Computed values

Calculations on ruthenium with DFT (PBE) yield an average DOS within approximately ±0.2 eV of the Fermi level of 0.849 states/eV per atom.
With DFT (PBE), we obtain for ζ′-Au5Sn ((0001) in-plane biaxial strain of +0.75%) an average DOS within approximately ±0.2 eV of the Fermi level of 0.288 states/eV per atom.
With optB88-vdW, we obtain for HfZrN2 [P4/nmm, no. 129] ((001) in-plane biaxial strain of +2%) an average DOS within approximately ±0.2 eV of the Fermi level of 0.323 states/eV per atom.
Calculations on YRu2RhSi2 [Cmmm, no. 65] with DFT-LDA yield an average DOS within approximately ±0.2 eV of the Fermi level of 0.663 states/eV per atom.
With RPBE, we obtain for VPtSSe3 [P3m1, no. 156] an average DOS within approximately ±0.2 eV of the Fermi level of 0.462 states/eV per atom, a spin polarisation in the vicinity of the Fermi level of 76.18 % and a largest single-site spin moment (m_max) of 1.425 μ_B.
With LAK, we obtain for cadmium tin nitride [P3m1, no. 156] an average DOS within approximately ±0.2 eV of the Fermi level of 0.120 states/eV per atom.
With DFT (PBE), we obtain for TiCo2Be [Fm-3m] (remark: doubtful) an average DOS within approximately ±0.2 eV of the Fermi level of 0.174 states/eV per atom.
With DFT-LDA, we obtain for PtGe3Se3Te [P4/mmm, no. 123] (-1% uniaxial strain parallel to [110]) (remark: doubtful) an average DOS within approximately ±0.2 eV of the Fermi level of 0.255 states/eV per atom.
With LDA (VWN), we obtain for Zr2S3Se [P3m1, no. 156] (remark: doubtful) an average DOS within approximately ±0.2 eV of the Fermi level of 0.235 states/eV per atom.
Calculations on InAlO3 [Pm-3m, no. 221] with DFT (PBEsol) yield an average DOS within approximately ±0.2 eV of the Fermi level of 0.277 states/eV per atom.
Calculations on an isolated sheet of FeTaSe4 (uniaxial ε = +2.4% along the shortest lattice translation) with DFT (PBE) yield an average DOS within approximately ±0.2 eV of the Fermi level of 0.292 states/eV per atom, an E_strain of 4.822 meV per atom and a σ2D (uniaxial, tensile positive) of 1.965 N/m.
Calculations on Ga3N2Sb [P3m1, no. 156] ((0001) in-plane biaxial strain of +2.25%, no out-of-plane cell relaxation) with r2SCAN+rVV10 (remark: doubtful: the k-mesh, or the interpolation on it, may be too coarse) yield an average DOS within approximately ±0.2 eV of the Fermi level of 0.170 states/eV per atom.
Calculations on Ba2ZrNbO6 [P4/mmm, no. 123] with WC yield an average DOS within approximately ±0.2 eV of the Fermi level of 0.253 states/eV per atom.
With DFT (PBE), we obtain for Fe2Au3Ni3 [P-4m2, no. 115] an average DOS within approximately ±0.2 eV of the Fermi level of 1.069 states/eV per atom, a spin polarisation in the vicinity of the Fermi level of -75.06 % and a largest single-site spin moment (m_max) of 3.129 μ_B.
Calculations on TiVO4 [Imm2, no. 44] with vdW-DF yield an average DOS within approximately ±0.2 eV of the Fermi level of 0.339 states/eV per atom and a largest single-site spin moment (m_max) of 1.000 μ_B.
Calculations on TiTaNb2N4 [P3m1] (+1.5% biaxial strain in the (0001) plane) with DFT-LDA yield an average DOS within approximately ±0.2 eV of the Fermi level of 0.296 states/eV per atom.